Al<sub>2</sub>FeSSe<sub>3</sub> (space group No. 1) by DFT-r2SCAN => RMS atomic displacement (Fe, a axis, 298 K) 0.110 Å, rms displacement of Fe along the b axis at 298 K 0.103 Å, u<sub>rms</sub> of Fe along c at 298 K 0.119 Å, RMS atomic displacement (Al, a axis, 298 K) 0.103 Å, rms displacement of Al along the b axis at 298 K 0.102 Å, u<sub>rms</sub> of Al along c at 298 K 0.100 Å
BiMnO<sub>6</sub>W (space group No. 9) by r2SCAN+U => RMS atomic displacement (W, a axis, 298 K) 0.063 Å, rms displacement of W along the b axis at 298 K 0.067 Å, u<sub>rms</sub> of W along c at 298 K 0.079 Å, RMS atomic displacement (O, a axis, 298 K) 0.088 Å, rms displacement of O along the b axis at 298 K 0.089 Å, u<sub>rms</sub> of O along c at 298 K 0.097 Å
KP<sub>2</sub>S<sub>7</sub>V (space group No. 5) by DFT-r2SCAN => RMS atomic displacement (K, a axis, 298 K) 0.234 Å, rms displacement of K along the b axis at 298 K 0.336 Å, u<sub>rms</sub> of K along c at 298 K 0.215 Å, RMS atomic displacement (V, a axis, 298 K) 0.109 Å, rms displacement of V along the b axis at 298 K 0.115 Å, u<sub>rms</sub> of V along c at 298 K 0.136 Å
AsCd<sub>2</sub>Sb<sub>3</sub>Sn<sub>2</sub> (space group No. 5) by r2SCAN+rVV10 => RMS atomic displacement (Sb, a axis, 298 K) 0.126 Å, rms displacement of Sb along the b axis at 298 K 0.121 Å, u<sub>rms</sub> of Sb along c at 298 K 0.120 Å, RMS atomic displacement (As, a axis, 298 K) 0.114 Å, rms displacement of As along the b axis at 298 K 0.118 Å, u<sub>rms</sub> of As along c at 298 K 0.119 Å